Calculated properties

Task: estimate the result of a mean-field microkinetic model on optB88-vdW//rev-vdW-DF2 (worse than guessing on published processes) for thermal ALD of Rh on Rh(211) with a Rh(MeCp)(chd) half-cycle then a CH3OH half-cycle (doses: 10 Pa for 2 s then 100 Pa for 10 s, with 5 s purges, chd: 1,3-cyclohexadiene) (remark: this model missed its lab check; every site acts as a step edge in the model; the precursor already loosens a ligand as it lands; the model has no sink for the precursor's carbon, so any that stays limits growth; unlimited, CVD-like growth from an endless supply of gas, with solid C favoured; not yet steady).
Answer: net Rh GPC at 100 °C 720 atoms/nm² and net Rh GPC at 200 °C 33 atoms/nm²